DFT results

compound  space group  theory  result
YPtAl  Pnma  r2SCAN meta-GGA  width of the hyperbolic range of photon energy 0.00 eV; chroma C* 3; lightness L* 76; redness a* 3; yellowness b* 1; least plasma energy over polarisations 2.86 eV
Na₂PbSnF₆  R3  GGA-PBEsol  net moment 0.00 μB per atom